{"formula": "FePd2Ni5", "sg": "I4/mmm", "case": "(100) facet, t_film = 7.3 Å", "xc": "HSE", "density of states within about 0.2 eV of the Fermi level [states/eV per atom]": 0.255, "spin polarisation near the Fermi level [%]": -16.96, "largest spin moment on one atom [μB]": 3.486}
{"formula": "Ti3FeN", "sg": "Cmcm", "case": "(110) facet, t_film = 5.7 Å", "xc": "r2SCAN+rVV10", "density of states within about 0.2 eV of the Fermi level [states/eV per atom]": 0.703}
{"formula": "CaAuZn3", "sg": "I4mm", "case": "(100) facet, t_film = 4.1 Å", "xc": "r²SCAN", "remark": "doubtful", "density of states within about 0.2 eV of the Fermi level [states/eV per atom]": 0.490}
{"formula": "Mg3Pd4Al2", "sg": "P-3m1", "case": "(0001) facet, t_film = 8.4 Å", "xc": "GGA-PBEsol", "density of states within about 0.2 eV of the Fermi level [states/eV per atom]": 0.346}